DFT results

Calculations on tetragonal B<sub>2</sub>NAs in P-4m2, No. 115 (under biaxial strain of -0.5% in the (110) plane) with MACE-MPA-0+D3(BJ) (machine-learned potential) (remark: doubtful: it relaxed to a cell whose proportions differ from the given one's by over 8%) yield a strain energy of 0.574 meV atom⁻¹ and an average in-plane stress (tensile positive) of -1.922 GPa.
With DFT-PBE, we obtain for rhombohedral Y<sub>4</sub>LaN<sub>5</sub> in R-3m, No. 166 (under biaxial strain of +1% in the (0001) plane) a strain energy of 3.076 meV atom⁻¹ and an average in-plane stress (tensile positive) of 3.151 GPa.